C15 CaAl2 in Fd-3m, Ga substituting for Al, 1 in 16 by DFT (PBEsol) -> N(E) within ~0.4 eV of E_F 0.509 states/eV per atom
GeS₂ (germanium disulfide) in P4₂/nmc, atomically thin sheet, thickness 1 layer by DFT-LDA -> ionization potential (IP) 5.7 eV
cinnabar HgTe in P3121, (10-10) surface, 10.4 Å film by DFT (PBEsol) -> average nearest-neighbor distance ⟨d_NN⟩ 2.740 angstrom, height difference between the highest and lowest nuclei in the film 8.395 angstrom, shortest interatomic distance d_min 2.713 angstrom
InGa₂BP₄ in Pmm2, point defect Zn_Ga (site 2 of 2), 12.5% Zn-doped by DFT (r2SCAN) -> lattice constant a 3.694 angstrom, lattice parameter b 3.714 angstrom, c-axis length 11.09 angstrom, average of the 4 shortest interatomic distances from the doping site 2.313 angstrom, relative change in volume per atom -0.451 %